DFT results

Formula  Case  Method  Remark  Result
polar orthorhombic (Pca21) HfO2 with La on 3.12% of the cation sites and H on 1.56% of the anion sites  stress-free, one quasi-random Hf31LaO63H cell, lowest unconstrained path found for polarization reversal in 32 formula units  r2SCAN  not checked against measurements  polarization reversal barrier 64.5 meV per formula unit
interstitial O in amorphous Ga-Zn-O with an Ga/Zn atomic ratio of 1/1  averaged over sites  HSE06  a learned potential made the glass; not checked against measurements, and a related check on crystals missed  transition level ε(0/−2) measured from the VBM 1.48 eV